DFT results

Q: What does rev-vdW-DF2 give for the reaction SiH2Cl2* → SiH2Cl* + Cl* on Si-terminated IrSi(011) (axes b < a < c) precovered with 8.9 Cl per nm² (1.57 nm² cell) (remark: the layer rearranges into a higher form than its reference, and a lower one may exist)?
A: The Cl–Si distance in the transition state, breaking bond is 2.26 angstrom, the modulus of the imaginary harmonic frequency of the transition structure on a rigid slab is 36 cm⁻¹, the net atomic Bader charges summed over the adsorbate in the transition state is -0.01 e and the zero-point energy contribution to the forward activation barrier is -0.03 eV.